An ordered monolayer of the amine C8H19N (R-NH2 → RNH2*, R = octyl) on Au(111) (clean surface) (coverage 4.58 molecules nm⁻², 1 per surface cell) was studied in r2SCAN+rVV10 on rev-vdW-DF2 geometries (remark: this kind of calculation missed its lab check; such changes were mostly too negative; without the herringbone reconstruction), where its change in work function after coating (Δφ) equals -2.75 eV. Within r2SCAN+rVV10 on rev-vdW-DF2 geometries, an ordered monolayer of the sulfonic acid C18H38O3S (R-SO3H → RSO3* + H*, R = octadecyl, H* on a surface anion) on bare m-ZrO2(001) surface (coverage 2.48 molecules nm⁻², 2 per surface cell) (remark: this kind of calculation missed its lab check; such changes were mostly too negative; the surface may rebuild to a lower form; includes a rearrangement of the surface) is found to have a Φ_coated − Φ_uncoated (step in E_vac at zero band bending) of -1.00 eV. Within optB88-vdW on rev-vdW-DF2 geometries, an ordered monolayer of the thiol C12H10S (R-SH → RS* + ½ H2, R = biphenyl-4-yl) on Rh(111) (clean surface) (coverage 3.22 molecules nm⁻², 1 per surface cell) (remark: this kind of calculation missed its lab check; such changes were mostly too negative; noisy by about 0.05 eV) is found to have a change in work function after coating (Δφ) of -1.51 eV. An ordered monolayer of the thiol C12H26S (R-SH → RS* + ½ H2, R = dodecyl) on Al(111) (clean surface) (coverage 3.63 molecules nm⁻², 1 per surface cell) was studied in r2SCAN+rVV10 on rev-vdW-DF2 geometries (remark: this kind of calculation missed its lab check; such changes were mostly too negative; a thicker slab binds a little more weakly), where its change in work function after coating (Δφ) equals -0.93 eV. Within optB88-vdW on rev-vdW-DF2 geometries, an ordered monolayer of the amine C6H7N (R-NH2 → RNH2*, R = phenyl) on bare Cu(100) (5.26 molecules per nm², 2 per cell) (remark: this kind of calculation missed its lab check; such changes were mostly too negative; noisy by about 0.05 eV; not every molecule is bonded to the surface) is found to have a change in work function after coating (Δφ) of -1.54 eV. Within r2SCAN+rVV10 on rev-vdW-DF2 geometries, an ordered monolayer of the phosphonic acid C6H2F5O3P (R-PO(OH)2 → RPO3H* + H*, R = pentafluorophenyl, H* on a surface anion) on bare monoclinic HfO2(001) (3.79 molecules per nm², 2 per cell) (remark: this kind of calculation missed its lab check; such changes were mostly too negative; the surface may rebuild to a lower form; protons moved, so the layer isn't quite the equation's product; includes a rearrangement of the surface) is found to have a Φ_coated − Φ_uncoated (step in E_vac at zero band bending) of -0.54 eV. Within rev-vdW-DF2, an ordered monolayer of the thiol C11H24S (R-SH → RS* + ½ H2, R = undecyl) on adsorbate-free RuAl(110) (coverage 5.32 molecules nm⁻², 2 per surface cell) (remark: this kind of calculation missed its lab check; r2SCAN+rVV10's magnetism here may be an artefact; such changes were mostly too negative) is found to have a change in work function after coating (Δφ) of -1.46 eV. An ordered monolayer of the phosphonic acid C8H19O3P (R-PO(OH)2 → RPO3H* + ½ H2, R = octyl) on Pt(111) (clean surface) (coverage 4.28 molecules nm⁻², 2 per surface cell) was studied in optB88-vdW on rev-vdW-DF2 geometries (remark: this kind of calculation missed its lab check; such changes were mostly too negative; noisy by about 0.05 eV; includes a rearrangement of the surface), where its change in work function after coating (Δφ) equals -2.20 eV.